DFT results

## Sc3Mg3In2 in Pmmm
r²SCAN results
saturation magnetization: 0.056 T
Fermi-level spin polarization: 25 %

## CuZnNiF6 in P42nm
r²SCAN+U results
saturation magnetization: 0.12 T

## Na2PuBr6 in Pnnm
r²SCAN+U results
saturation magnetization: 0.15 T

## Ti2Nb3Cu2 in C2/m
r²SCAN results
saturation magnetization: 0.18 T
Fermi-level spin polarization: 6 %

## Sr2EuReO6 in C2/m
r²SCAN results
saturation magnetization: 0.65 T
Fermi-level spin polarization: 100 %

## NaPuO(AsO4) in C2/c
r²SCAN results
saturation magnetization: 0.38 T

## CaY3Zn2 in P4/mmm
r²SCAN results
saturation magnetization: 0.082 T
Fermi-level spin polarization: 22 %

## CoIrS4 in P21/c
r²SCAN results
saturation magnetization: 0.25 T
Fermi-level spin polarization: 49 %

## Ta3Fe8In in P3m1
r²SCAN results
saturation magnetization: 1.15 T
Fermi-level spin polarization: 2 %

## BaEuAg2P2 in P-3m1
r²SCAN results
saturation magnetization: 0.56 T
Fermi-level spin polarization: 85 %

## Ba5AgAu in P21/m
r²SCAN results
saturation magnetization: 0.012 T
Fermi-level spin polarization: -3 %

## Ca6AgZn2 in Immm
r²SCAN results
saturation magnetization: 0.010 T
Fermi-level spin polarization: 1 %